Simulation summary

r²SCAN predicts that an In atom (with a share of the trapped electrons; neighbours O at 2.11, 2.15, 2.15, 2.26 and 2.47 Å; nearest metal Ga at 3.06 Å; 2.13 Å from the defect) at an O vacancy (charge 0; the missing O was bonded to 3 In and 1 Ga; nearest metals Ga at 1.6 Å, In at 2.1 Å, In at 2.3 Å, In at 2.6 Å and In at 3.2 Å) in a-In-Ga-O (cation ratio In:Ga = 1:1) (remark: not checked against measurements; a learned potential made the glass; with the core hole its sign may differ) has an In 1s binding energy shift in the initial-state approximation, relative to the In mean in the pristine film of 0.23 eV and a defect-induced initial-state shift in the In 1s binding energy of the same atom of 0.12 eV.

r²SCAN gives an In atom (bonded to 5 O; 3.04 Å from the defect) at an O vacancy holding two H (charge 0; as two H on metals; the missing O was bonded to 3 In and 1 Zn; nearest metals In at 2.1 Å, In at 2.1 Å, Zn at 2.3 Å, In at 2.5 Å and Zn at 2.9 Å) in amorphous In-Ga-Zn oxide (In:Ga:Zn = 3:1:1) (remark: not checked against measurements; a learned potential made the glass; with the core hole its sign may differ) an In 1s binding energy shift in the initial-state approximation, relative to the In mean in the pristine film of 0.31 eV and a defect-induced initial-state shift in the In 1s binding energy of the same atom of -0.09 eV.

r²SCAN gives an In atom (bonded to 5 O; 3.84 Å from the defect) at an O vacancy (charge 0; the missing O was bonded to 3 Ga; nearest metals Ga at 1.4 Å, Ga at 1.7 Å, Ga at 2.4 Å, Ga at 3.5 Å and In at 3.6 Å) in In-Ga-Zn oxide (amorphous, 1:4:1 metal atomic ratio) (remark: not checked against measurements; a learned potential made the glass; with the core hole its sign may differ) an In 1s binding energy shift in the initial-state approximation, relative to the In mean in the pristine film of -0.07 eV and a defect-induced initial-state shift in the In 1s binding energy of the same atom of -0.11 eV.

r²SCAN gives an In atom (bonded to 5 O; 2.57 Å from the defect) at interstitial H (charge -1; as a hydroxyl; nearest metals In at 2.6 Å, Zn at 2.6 Å, Zn at 2.6 Å, In at 2.7 Å and In at 2.8 Å) in amorphous In-Ga-Zn oxide (In:Ga:Zn = 2:1:2) (remark: not checked against measurements; a learned potential made the glass; it may ionize in a larger cell; metals trap two of the electrons, and in HSE06 such forms are almost never as stable as charge +1; without the cell's charged background, about 0.2 eV higher per unit of positive charge; with the core hole its sign may differ) an In 1s binding energy shift in the initial-state approximation, relative to the In mean in the pristine film of 0.17 eV and a defect-induced initial-state shift in the In 1s binding energy of the same atom of -0.06 eV.

r²SCAN gives an In atom (bonded to 5 O; 2.87 Å from the defect) at interstitial H (charge -1; as a hydroxyl; nearest metals In at 2.4 Å, Zn at 2.5 Å, In at 2.7 Å, In at 2.9 Å and In at 2.9 Å) in a-In-Zn-O (cation ratio In:Zn = 5:1) (remark: not checked against measurements; a learned potential made the glass; it may ionize in a larger cell; metals trap two of the electrons, and in HSE06 such forms are almost never as stable as charge +1; without the cell's charged background, about 0.2 eV higher per unit of positive charge; with the core hole its sign may differ) an In 1s binding energy shift in the initial-state approximation, relative to the In mean in the pristine film of 0.26 eV and a defect-induced initial-state shift in the In 1s binding energy of the same atom of 0.06 eV.

r²SCAN predicts that an In atom (bonded to 4 O; 3.30 Å from the defect) at interstitial H (charge -1; as H on metal; nearest metals In at 1.9 Å, In at 2.1 Å, Ga at 2.3 Å, Ga at 2.6 Å and In at 2.8 Å) in In-Ga-Zn oxide (amorphous, 10:1:1 metal atomic ratio) (remark: not checked against measurements; a learned potential made the glass; usually not the lowest form at this charge; without the cell's charged background, about 0.2 eV higher per unit of positive charge; with the core hole its sign may differ) has an In 1s binding energy shift in the initial-state approximation, relative to the In mean in the pristine film of 0.28 eV and a defect-induced initial-state shift in the In 1s binding energy of the same atom of -0.13 eV.

r²SCAN predicts that an In atom (bonded to 5 O; 3.20 Å from the defect) at interstitial H (charge -1; as a hydroxyl; nearest metals Ga at 2.3 Å, Ga at 2.6 Å, Zn at 2.6 Å, Ga at 2.7 Å and In at 2.9 Å) in amorphous In-Ga-Zn oxide (In:Ga:Zn = 3:2:1) (remark: not checked against measurements; a learned potential made the glass; it may ionize in a larger cell; metals trap two of the electrons, and in HSE06 such forms are almost never as stable as charge +1; without the cell's charged background, about 0.2 eV higher per unit of positive charge; with the core hole its sign may differ) has an In 1s binding energy shift in the initial-state approximation, relative to the In mean in the pristine film of 0.13 eV and a defect-induced initial-state shift in the In 1s binding energy of the same atom of -0.01 eV.

r²SCAN predicts that an In atom (bonded to 5 O; to 6 O without the defect; 2.60 Å from the defect) at an O vacancy (charge +2; the missing O was bonded to 3 In and 1 Zn; nearest metals Zn at 2.0 Å, In at 2.4 Å, In at 2.5 Å, In at 2.6 Å and In at 3.3 Å) in a-In-Zn-O (cation ratio In:Zn = 2:1) (remark: not checked against measurements; a learned potential made the glass; without the cell's charged background, about 0.2 eV higher per unit of positive charge; with the core hole its sign may differ) has an In 1s binding energy shift in the initial-state approximation, relative to the In mean in the pristine film of 0.36 eV and a defect-induced initial-state shift in the In 1s binding energy of the same atom of 0.40 eV.

r²SCAN predicts that an In atom (bonded to 6 O; 3.77 Å from the defect) at interstitial H (charge +1; as a hydroxyl; nearest metals Ga at 2.4 Å, Ga at 2.7 Å, Ga at 2.7 Å, Ga at 3.4 Å and In at 3.5 Å) in In-Ga-Zn oxide (amorphous, 2:3:1 metal atomic ratio) (remark: not checked against measurements; a learned potential made the glass; without the cell's charged background, about 0.2 eV higher per unit of positive charge; with the core hole its sign may differ) has an In 1s binding energy shift in the initial-state approximation, relative to the In mean in the pristine film of 0.15 eV and a defect-induced initial-state shift in the In 1s binding energy of the same atom of 0.11 eV.

r²SCAN predicts that an In atom (bonded to 5 O; 2.29 Å from the defect) at an O vacancy (charge +2; the missing O was bonded to 3 In and 1 Zn; nearest metals In at 2.3 Å, In at 2.3 Å, In at 2.4 Å, Zn at 2.8 Å and Zn at 3.3 Å) in In-Ga-Zn oxide (amorphous, 2:1:3 metal atomic ratio) (remark: not checked against measurements; a learned potential made the glass; without the cell's charged background, about 0.2 eV higher per unit of positive charge; with the core hole its sign may differ) has an In 1s binding energy shift in the initial-state approximation, relative to the In mean in the pristine film of 0.21 eV and a defect-induced initial-state shift in the In 1s binding energy of the same atom of 0.05 eV.